Simulation summary

PBEsol + Boltzmann transport run on fcc Cu(100) with 7.8 H atoms per nm², deposited at random and annealed, mean of 2 samples, 102 Å² surface cell (remark: the same calculation in r2SCAN missed its lab check; the samples are probably one ordered structure) finished: diffuseness 1 - p of electron scattering (share of drift momentum lost, 0 if specular) = 0.687, added resistivity times thickness per surface of a thick film = 7.88 μΩ cm nm
HISS run on a Si dangling bond (backed by three Si) near the interface of ZrO2/SiO2 on Si(001), 0.6 Å into the Si from interface 1, the upper (001) face of Si against SiO2 (remark: one site in one model; shallow levels aren't counted) finished: stable charge with the Fermi level at the VBM of Si = 1 e, stable charge with the Fermi level at the CBM of Si = -1 e
HSE06 run on gallium nitride (GaN), complex of an aluminum substitutional on gallium and the nitrogen self-interstitial, charge +1, spin 1, about Cs symmetry, nucleus: N with 1 N at 1.26 Å, 1 Al at 1.90 Å and 1 Ga at 1.98 Å, part of the defect, 1.26 Å from the atom with the most spin finished: net p spin on the atom (in its PAW sphere) = 0.540 electrons
r²SCAN+rVV10 run on polar orthorhombic (Pca21) Hf0.5Zr0.5O2 with Fe on 6.25% of the cation sites and compensating vacancies on 1.56% of the O sites, stress-free, one quasi-random Hf15Zr15Fe2O63 cell finished: effective coordination number of O = 3.4, mean bond length of O = 2.128 Å
LDA run on wurtzite-type AlN with zinc substituted on 25% and tantalum on 12.5% of the cation sites, fully relaxed, single Al30Zn12Ta6N48 SQS (remark: the same calculation in r2SCAN+rVV10 missed its lab check) finished: optical permittivity perpendicular to c = 5.63, optical permittivity along c = 6.15
r²SCAN+rVV10 run on amorphous porous organosilicate (SiCOH) with a 2:3 molar ratio of methyl groups to silicon (Si27C18O45H54 structural model), reaction Si-CH3 + H2 → Si-H + CH4 of one molecule with one Si-CH3 bond, final state, single site selected for low E_TS, initially d(Si–C) = 1.84 Å, attacked Si bonded to 3 O + 1 C, leaving C to 3 H + 1 Si at θ = 109°, 111°, 112° from this bond (remark: the glass is a bond-switching model) finished: distance from the attacked Si to the molecule's attacking H = 1.47 Å
r²SCAN run on Ni grain-boundary diffusion in fcc Ag along the Σ5 (210)[001] symmetric tilt boundary (remark: this method missed its lab check; may depend on the cell's width) finished: activation energy including any defect formation (along [001]) = 0.87 eV, activation energy including any defect formation (along [1-20]) = 0.94 eV, activation energy in the easiest direction minus the bulk's = -0.77 eV, activation energy in the easiest direction minus the bulk's, plus the segregation energy = -1.06 eV
scalar-relativistic r²SCAN run on an isolated pair of neutral Ru and Sn atoms, lowest electronic state found, positive if the Sn end is positive finished: dipole moment (1.4 Å apart) = 0.07 D, dipole moment (1.5 Å apart) = 0.11 D, dipole moment (1.6 Å apart) = 0.09 D, dipole moment (1.8 Å apart) = -0.39 D, dipole moment (2 Å apart) = -0.83 D, dipole moment (2.2 Å apart) = -0.93 D